Within PBEsol on HSE06 geometries, the complex formed by carbon-site boron and silicon-site boron in 3C-silicon carbide in #216 (3C polytype, charge +1, spin 1/2, about Cs symmetry, nucleus: Si with 3 C at 1.85 to 1.88 Å and 1 B at 1.99 Å, 1.99 Å from the atom with the most spin, mean of 2 alike) (remark: probably depends on the cell's size; the isotropic part lacks core polarization) is found to have an isotropic hyperfine interaction with the ²⁹Si nucleus of -2.07 MHz and a silicon-29 dipolar hyperfine coupling constant (A∥ − A$_{iso}$)/2 of -8.20 MHz.